| formula | symmetry | system | functional | remark | formation energy E_f [eV] |
|---|---|---|---|---|---|
| monoclinic PtPdNi3 intermetallic | No. 12 | neutral Ni vacancy (VNi) (next to 7 Ni, 2 Pd and 3 Pt), vs. pure elements, 30 atoms/cell | DFT (PBEsol) | - | 1.5 |
| rhombohedral lead rhenium fluoride PbReF6 | No. 148 | neutral interstitial F (F_i), vs. pure elements, 32 atoms/cell | DFT (PBEsol) | - | -2.4 |
| Nb8AsP7 | Amm2 | neutral Nb vacancy (site 4 of 6), 32-atom cell, from the pure elements | HSE06 hybrid DFT | doubtful: it includes the strain energy of another functional's geometry | 5.1 |
| tetragonal beryllium cadmium mercury selenide BeCdHg6Se8 | No. 111 | neutral H interstitial (H_i), vs. pure elements, 32 atoms/cell | DFT (PBEsol) | - | 0.9 |
| orthorhombic tantalum niobium tungsten selenide TaNb2WSe8 | No. 44 | neutral W antisite on the Nb site (WNb), vs. pure elements, 24 atoms/cell | vdW-DF | doubtful: it includes the strain energy of another functional's geometry | 1.1 |
| SbScSe2Te | - | neutral Te antisite on the Sb site (TeSb) (site 3 of 3) in a sheet, vs. pure elements, 30 atoms/cell | DFT-LDA | doubtful: it includes the strain energy of another functional's geometry | 1.3 |
| tetragonal Mo2CoNi intermetallic | No. 123 | neutral Co antisite on the Mo site (CoMo), vs. pure elements, 32 atoms/cell | r2SCAN+rVV10 | doubtful: it includes the strain energy of another functional's geometry | 0.4 |
| tetragonal calcium silver aluminum silicide CaAg4Al8Si | No. 99 | neutral Si antisite on the Ag site (SiAg) (site 4 of 4), vs. pure elements, 28 atoms/cell | DFT (PBEsol) | - | 0.2 |
| orthorhombic titanium cobalt boride TiCo2B4 | No. 71 | neutral B vacancy (VB) (3-fold site), vs. pure elements, 35 atoms/cell | r2SCAN meta-GGA | - | 2.5 |
| trigonal Ge2SSe7Sn2 | No. 156 | neutral Ge antisite on the Se site (GeSe) (site 1 of 7), vs. pure elements, 36 atoms/cell | r2SCAN+D3(BJ) | doubtful: a label or description may not fit the structure that was computed | 0.9 |
| tetragonal AgAlGeS4 | No. 82 | neutral Al vacancy (VAl), vs. pure elements, 35 atoms/cell | DFT-LDA | - | 5.7 |
| tetragonal InGa2Sn intermetallic | No. 129 | neutral Sn vacancy (VSn), vs. pure elements, 32 atoms/cell | HSE06 hybrid DFT | doubtful: it includes the strain energy of another functional's geometry | -0.1 |
| In4Ga2As3Sb3 | P3m1 | neutral Sb vacancy (site 2 of 3), 36-atom cell, from the pure elements | PET-OMat-S+D3(BJ) (machine-learned potential) | - | 1.2 |
| STeW | - | neutral Te antisite on the W site (TeW) (12-fold site) in a sheet, vs. pure elements, 36 atoms/cell | HSE06 hybrid DFT | - | 5.7 |
| monoclinic vanadium tantalum niobium carbide V2TaNb2C5 | No. 12 | neutral H interstitial (H_i), vs. pure elements, 30 atoms/cell | HSE06 hybrid DFT | doubtful: it includes the strain energy of another functional's geometry | 1.7 |
| In3GaP3As | Amm2 | neutral Ga-on-As antisite, 32-atom cell, from the pure elements | r2SCAN meta-GGA | - | 2.2 |